Simulation summary

Calculations on neutral Ni_Co (site 2 of 2) in WCo₂Ni (space group I4̄m2, #119) (36-site supercell) with DFT-r2SCAN yield an electronic density of states near the Fermi level (within about 0.4 eV) of 0.744 states/eV per atom, a spin polarization ratio near the Fermi energy of -10.81 %, a net spin magnetization integrated over the cell of 19.43 Bohr magnetons and a maximum local spin moment of 1.476 Bohr magnetons.